First-principles data

Cd5SeTe4 [I-4m2], (100) surface, 4.5 Å film by PBEsol+D3 → E_vac − E_VBM 5.5 eV
AlPd₆Ba₂B [C2/m, monoclinic] by PBEsol → unit cell dimension a 10.30 angstrom, b 5.945 angstrom, c-axis length 7.086 angstrom
Zn₃La₂Mg₃ [R3m, rhombohedral], (11-20) surface, 10.0 Å film by SG4 (remark: doubtful: it includes the strain energy of another functional's geometry) → surface formation energy 1.0 J/m2
Bi₂SnHg [Fm-3m, cubic] by r2SCAN → unit cell dimension a 7.724 angstrom, theoretical density 10.62 g/cm3, avg. NN distance rNN 3.345 angstrom, shortest interatomic contact 3.345 angstrom
BaLiP [P-6m2, hexagonal], neutral Li-site vacancy, 54-atom cell by HSE06 → theoretical largest energy gap near the Fermi level 1.183 eV, max. atomic spin moment ms 0.033 μ_B
sodium tetraiodoaluminate (NaAlI₄) [I-4, tetragonal], (100) surface, 7.1 Å film by HISS+SOC (remark: doubtful: it includes the strain energy of another functional's geometry) → surface formation energy 0.0 J/m2
InTi₃N [C2/m, monoclinic] by PBEsol → electronic DOS in a window of about ±0.2 eV centered on the Fermi energy 0.668 states/eV per atom, Hill-averaged shear modulus GH 71.04 GPa, E_VRH 182.9 GPa, isotropic Poisson ratio (VRH) 0.287, polycrystalline longitudinal sound velocity 6.212 km/s, transverse sound velocity vt of the polycrystalline aggregate 3.393 km/s
La2NiPtO6 [C2/m], neutral H interstitial, 30-atom cell by r²SCAN+rVV10 (remark: not the ground state) → theoretical HOMO-LUMO gap 0.575 eV
NiRh₂Ge [Fm-3m, cubic], (110) surface, 4.2 Å film by vdW-DF-C09 → electronic DOS in a window of about ±0.2 eV centered on the Fermi energy 1.445 states/eV per atom, max. atomic spin moment ms 0.809 μ_B
La3W2N6 [I4/mmm], (101) surface, 7.8 Å film by r2SCAN → electronic DOS in a window of about ±0.2 eV centered on the Fermi energy 0.254 states/eV per atom
MgRb₂Cl₂Br₂ [I4/mmm, tetragonal], (100) surface, 7.5 Å film by r2SCAN → E_vac − E_VBM 5.9 eV
Cu₂RuY₈ [C2/m, monoclinic] by r²SCAN+D3(BJ)-ATM → volume 25 Å³ per atom